Formula  Space group  Functional  Lightness in the CIE L*a*b* color space  Colour parameter a*  Colour coordinate b*  C*ab
MgZrPtCu  F-43m  r2SCAN  73  -1  3  3
Zr2CuP  Amm2  r2SCAN  74  0.00  0.00  0.00
Hf2NbNi  P4/mmm  r2SCAN  83  1  11  11
HfCuB  Cmcm  r2SCAN  74  3  1  3